DFT results

r2SCAN+rVV10 run on La2BiO2(101) (I4/mmm) grown on SeO2(100) (P42/mbc) finished: shortest distance across = 2.37 Å, interface dipole = -4.48 eV
HSE06 with r2SCAN's spin-orbit shift run on vertical YOI/PtO2 heterostructure of monolayers finished: theoretical lower sheet's gap = 3.43 eV, theoretical upper sheet's gap = 4.44 eV
r2SCAN+rVV10 with HSE06 band edges run on Fddd RuGa2(111) on P-3m1 Mg3Nb6O11(10-10) finished: valence offset (film less substrate) = 0.784 eV, conduction offset (film less substrate) = 0.192 eV
r2SCAN meta-GGA run on Zn3Ta on an a-ZrO2 substrate (remark: a learned potential made the glass) finished: work function of the parted electrode = 4.08 eV, unrelaxed work of separation = 1.20 J/m²